DFT results

Calculations on the 96 O atoms in a-InGaZnO₄ (low density, 5.53 g/cc) (defect-free, quenched sample 4) with r2SCAN with semicore states (remark: such values missed their lab check; a learned potential made the glass) yield an all-site mean magnitude of C_Q (e²qQ/h) for ¹⁷O of 4.01 MHz, a mean absolute ¹⁷O quadrupolar coupling constant C_Q over the 60 sites coordinated by 3 metal atoms of 4.80 MHz and a mean absolute ¹⁷O quadrupolar coupling constant C_Q over the 33 sites coordinated by 4 metal atoms of 2.63 MHz.